crystal	symmetry	case	theory	remark	result
gas-phase reaction SnCl3(OAc) → SnCl3 + OAc	-	-	PBE0-D3(BJ)	not checked against measurements	bond dissociation enthalpy at 298 K 329.2 kJ mol⁻¹; ΔS(298 K, 1 bar) for the reaction 190 J/(mol K)
shorted MIM capacitor with a wurtzite Al0.67Sc0.33N(0001) dielectric and Pt(111) electrodes	-	8 cation planes thick, ordered alloy with zigzag chains of the rarer cation, fcc Pt strained to fit the film, abrupt single-domain model, with Al in place of all the outermost cations at its top interface	RPBE on r²SCAN+rVV10 geometries	not checked against measurements; such voltages were far off in lab checks, mostly with the wrong sign	V_built-in (top-electrode minus bottom-electrode electron barrier, zero electric displacement) -0.03 V
an O vacancy in amorphous InGaZnO4 of low density (5.24 g/cm³)	-	168-atom sample no. 7	DD-PBE0 + transition-state theory with r²SCAN prefactors	a learned potential made the glass; not checked against measurements; corrected for the glass's own relaxation; a lower path may be missing	diffusion activation energy of the defect (charge state +2, 100–400 °C) 1.49 eV; log10 of the pre-exponential factor of the diffusion coefficient in cm²/s, q = +2, from 100 to 400 °C -0.3
MgO	Fm-3m	Nb on Mg's site, charge +3, no free-carrier scattering, 1e20 defects/cm³	PBEsol (partly with r²SCAN force constants) + T-matrix and Boltzmann transport	the same calculation in r2SCAN missed its lab check on dopants that give free carriers; the defect's scattering is probably a little low	thermal conductivity (lattice part, 200 K) 51.7 W m⁻¹ K⁻¹; thermal conductivity (lattice part, 400 K) 28.5 W m⁻¹ K⁻¹; thermal conductivity (lattice part, 600 K) 19.5 W m⁻¹ K⁻¹
AlN	-	substitutional germanium on the nitrogen site, charge +1, spin 1, about Cs symmetry, nucleus: N with 4 Al at 1.86 to 1.90 Å, 3.05 Å from the atom with the most spin, mean of 2 alike	DD-PBE0 on HSE06 geometries	-	a_iso(¹⁴N) 8.28 MHz; dipolar hyperfine coupling T of ¹⁴N (A∥ = A_iso + 2T) 2.23 MHz; ¹⁴N NQCC 0.29 MHz; Voronoi spin population of the atom 0.087 electrons
clean Au(100) surface after uptake of 0.7 Br atoms/nm²	-	reaction HBr(g) → Br(surface) + 1/2 H2(g), periodic surface cell, 1.34 nm² in area	r²SCAN+rVV10	this method missed its lab check	mean reaction energy between zero coverage and this coverage -1.02 eV
β-Si3N4(0001) with NH2 and NH coverages of 6.0 and 6.0 nm⁻²	-	gain peak (mostly the rock of CH3 bonded to O) in the infrared difference spectrum (after less before, reacting groups only, field normal to the surface, 20 cm-1 line width) of the step N-H* + Hf(OMe)4 → N-Hf(OMe)3* + MeOH, computational cell 1.5 nm² in area	r²SCAN+rVV10	such values missed their lab check in r2SCAN+rVV10; the product may have lower forms	harmonic frequency ω 1181 1/cm
amorphous Ga2O3	-	Ga atom (bonded to 5 O at 1.85 to 2.15 Å), defect-free, quenched sample 1	HSE06 on r²SCAN geometries	such values missed their lab check; a learned potential made the glass	⁷¹Ga QCC (C_Q) 18.2 MHz
[Fe(OH)2(H2O)4](aq)	-	six-coordinate octahedral, quintet spin state	B3LYP-D4/C-PCM with 12 explicit outer waters	-	average Fe–OH bond length 2.033 Å; average Fe–O distance to the coordinated water molecules 2.288 Å; average number of hydrogen bonds donated to outer-sphere water molecules 9.5; mean number of hydrogen bonds donated to the solute by outer-shell water molecules 6
third transition state in the aqueous cleavage of the Si-N bond of SiCl(OH)2-NHSiH3 (a cluster model of nitride with leftover Cl) by HF	-	3 further explicit waters, etchant at 1 mol/L, associative path; at this point: Si-N breaks	ωB97M-V/SMD//B3LYP-D4	-	Wiberg bond order (WBO) of the silicon–nitrogen bond to the leaving group 0.22; net atomic charge of the silicon centre from intrinsic atomic orbitals 1.79 e; IAO partial charge of the leaving nitrogen atom -0.97 e
ZrO2:(Y,Ta) in the polar Pca2₁ phase, on 6.25% and 6.25% of cation sites respectively	-	zero external stress, one Zr28Y2Ta2O64 SQS supercell, one domain, index 1 for the long axis and 3 for the polar axis, pointing along P relative to fluorite	DFT (PBEsol)	not checked against measurements	second-order elastic constant C44 80 GPa; second-order elastic constant C55 82 GPa; second-order elastic constant C66 118 GPa
bixbyite In2O3	Ia-3	Ni on In's site, on the 8a site with 6 O neighbours at a mean 2.18 Å	G0W0@r²SCAN + r²SCAN relaxation energies	less sure for a partly filled d or f shell; the host's gap may be too narrow; not converged with the cell's size; not checked against measurements	E(+/0) - E_VBM 1.76 eV